First-principles data

- InGaZnO4 (amorphous), Ga atom (bonded to 5 O; 3.82 Å from the defect) at interstitial H (charge -1; as H on metal; nearest metals Zn at 1.7 Å, In at 2.1 Å, Zn at 2.9 Å, Ga at 3.0 Å and In at 3.2 Å): r2SCAN meta-GGA (remark: such values missed their lab check; a learned potential made the glass; usually not the lowest form at this charge; includes a lasting rearrangement of the glass) quadrupole coupling C_Q of ⁷¹Ga -6.9 MHz, field-gradient asymmetry η 0.66